First-principles data

According to SG4, Ca2MgCdO4 (Cmmm) has a static permittivity of 19.5.
At the LDA level, tetragonal AgO2Sr (No. 123) (remark: without LO-TO splitting) shows a top optical phonon of 595 cm⁻¹.
According to PBE0-1/3, trigonal Cd4Mg2STe5 (No. 156) has a volume of 32.6 Å³ per atom.
According to HSE06, rhombohedral HfMgN2 (No. 166) has a theoretical band gap of 2.24 eV.
At the HSE06 level, monoclinic P4TaVW2 (No. 5) (remark: doubtful: it includes the strain energy of another functional's geometry) shows an energy of formation of -0.75 eV per atom.
According to PET-OMat-S (machine-learned potential), cubic MoRuTi2 (No. 225) has a shear modulus (Hill average) of 57.04 GPa, a Young's modulus (Hill average) of 155.3 GPa, an elastic constant C11 of 304.3 GPa, an elastic constant C12 of 127.7 GPa, an elastic constant C44 of 42.27 GPa and a Poisson's ratio (Hill average) of 0.361.
According to PBEsol+DMFT, Fe2Sb2O7 (C2/m) (remark: not the ground state) has a theoretical band gap of 0.00 eV.
According to rev-vdW-DF2, tetragonal Ag2KSbSe4 (No. 121) has a density of states within about 0.2 eV of the Fermi level of 0.045 states/eV per atom.
At the r2SCAN level, zinc-blende ZnSe (F-43m) (+1.5% uniaxial strain along [001]) shows a static permittivity of 9.5. Measurements on unstrained ZnSe (F-43m) find a static permittivity of 9.25 (300 K).
According to r2SCAN, orthorhombic Ru2Y2Zn (No. 71) (+2.4% shear deformation between [010] and [100]) has a mean distance to the nearest neighbour of 2.675 Å, a shortest distance from Zn to its first shell of neighbours of 2.620 Å and a longest distance from Zn to its first shell of neighbours of 2.652 Å.
According to PBEsol, tetragonal AlCu4GaScTi (No. 123) has a density of states within about 0.2 eV of the Fermi level of 0.286 states/eV per atom, a shear modulus (Hill average) of 60.36 GPa, a Young's modulus (Hill average) of 157.4 GPa, an elastic constant C11 of 241.2 GPa, an elastic constant C12 of 47.61 GPa and an elastic constant C13 of 111.7 GPa.
At the r2SCAN level, orthorhombic Cu2PbSe2Te (No. 44) shows an energy of formation of -0.22 eV per atom.
According to PET-MAD-S 1.6 (machine-learned potential), orthorhombic ordered MoSi0.5Ge1.5 (No. 38) has a volume of 14.6 Å³ per atom.
At the r2SCAN level, D022 TaPt3 (I4/mmm) shows an energy of formation of -0.76 eV per atom.
According to HSE06, orthorhombic AuBr3ClK2 (No. 38) has a theoretical band gap of 0.00 eV.
At the PET-OMAD-S (machine-learned potential) level, orthorhombic PtRhTa (No. 44) shows a volume of 15.2 Å³ per atom.